Computed values

Within r2SCAN molecular dynamics, one impact of a neutral 50 eV Ar atom on bare Si(111), with adatoms and rest atoms (2×2) (normal-incidence trajectory, lateral offset 1.28 Å from Si (1.3 Å below top) and 1.35 Å from Si (1.8 Å below top), T = 0 K, depths from the top host atom (positive into the slab)) (remark: one trajectory, not a mean) is found to have an Ek(projectile) at t = 23 fs of 28.39 eV, an Ek(projectile) at t = 28.8 fs of 23.31 eV, an Ek(projectile) at t = 58.7 fs of 4.83 eV, an Ek(projectile) at t = 202 fs of 0.33 eV, an Ek(projectile) at t = 328 fs of 0.08 eV and an Ek(projectile) at t = 496 fs of 0.52 eV. the elementary step *Al(Me-amd)(CH3) → *Al(Me-amd) + *CH3 over Al/Ru-terminated RuAl(110) (Me-amd: N,N'-dimethylacetamidinate) was studied in harmonic transition-state theory on optB88-vdW//rev-vdW-DF2 (remark: the same calculation in rev-vdW-DF2 missed its lab check on barriers), where its lg(k_fwd/s⁻¹) at 200 °C equals 11.2, its lg(k_fwd/s⁻¹) at 300 °C equals 11.5, its lg(k_fwd/s⁻¹) at 400 °C equals 11.7 and its log10 kb (s⁻¹ per site, unit coverages) at 300 °C equals 12.1. The reaction O-In(NMe2)2* + H2O → O-In(NMe2)(OH)* + HNMe2 (co-reactant's ligand exchange; following O-H* + In(NMe2)3 → O-In(NMe2)2* + HNMe2; the grafted In is bonded to two O of the surface) on hydroxylated cubic bixbyite In2O3(111) with 3.4 bridging OH groups per nm² (1.78 nm² supercell) was studied in r2SCAN+rVV10, where its zero-point vibrational energy (ZPVE) correction to the barrier height, measured from the adsorbed state equals 0.04 eV, its ZPE correction to the transition state energy, referenced to the separated reactants equals 0.13 eV, its ΔE_ZPE of adsorption, prior to reaction equals 0.10 eV and its zero-point vibrational contribution to the energy of reaction, from isolated reactants to isolated products equals 0.12 eV. an N vacancy with added OH near the interface of Al2O3 on GaN(0001) (1.5 Å from the Al2O3/Ga-face GaN(0001) interface (interface 1), on the GaN side) was studied in HISS (remark: one site in one model; shallow levels aren't counted; the passivant doesn't stay bonded at the defect), where its stable charge state at the VBM of GaN equals 2 e and its lowest-energy charge state with the Fermi level at the GaN CBM equals 0.00 e. Pt diffusion along the (10-12)[1-210] symmetric tilt grain boundary in hcp Ru was studied in r²SCAN (remark: this method missed its lab check), where its energy of substitutional Pt relative to the lowest-energy Pt configuration there equals 0.00 eV and its energy difference between the substitutional Pt–vacancy pair on Ru sites and the most stable state of Pt there equals 1.23 eV. Within HSE, the vacancy–O complex (VB–ON) in h-BN (at the measured lattice, charge -1, spin 1/2, about C2v symmetry, nucleus: O with 2 B at 1.36 to 1.37 Å, part of the defect, 2.71 Å from the atom with the most spin) is found to have a ¹⁷O Fermi contact term of 6.73 MHz, an anisotropic ¹⁷O hyperfine coupling constant b (A∥ = a + 2b) of 0.27 MHz, a ¹⁷O quadrupole coupling constant of 5.91 MHz, an electric field gradient asymmetry parameter of 0.87, a net unpaired spin inside the atomic Voronoi polyhedron of 0.000 electrons and a net s-electron spin within the atom's projector augmented-wave sphere of -0.001 electrons. La- and F-doped o-HfO2 (Pca2₁), La on 12.5% of cation sites and F on 6.25% of anion sites (fully relaxed (zero stress), one Hf28La4O60F4 SQS realization, single ferroelectric domain, Voigt axes 1 ∥ long lattice vector and 3 ∥ P counted from fluorite) was studied in HSE (remark: not checked against measurements), where its piezoelectric charge coefficient (d33) equals -1.1 pm/V, its piezoelectric charge coefficient (d31) equals -6.3 pm/V, its piezoelectric charge coefficient (d32) equals -1.0 pm/V, its piezoelectric charge coefficient (d15) equals -4.6 pm/V, its piezoelectric charge coefficient (d24) equals 5.5 pm/V and its effective piezoelectric coefficient d33,f of a clamped film along c equals -3.09 pm/V. an In2SeTe bilayer of GaSe-type layers in AbbA CbbC stacking, the lower layer Se-In-In-Te and the upper Te-In-In-Se from the bottom (bottom-up stacking notation, uppercase anions) was studied in HSE06 on r2SCAN+rVV10 geometries (remark: not checked against measurements), where its VBM energy at 0.19 of the way from Γ to K, with the vacuum level above the slab set to zero equals -5.939 eV, its VBM weight on layer 1 from the bottom equals 50 %, its VBM weight on layer 2 from the bottom equals 50 %, its zone-center conduction-band minimum (CBM) measured from the upper-surface vacuum level equals -4.357 eV, its proportion of the conduction-band-edge state localised in layer 1 from the bottom equals 50 % and its proportion of the conduction-band-edge state localised in layer 2 from the bottom equals 50 %.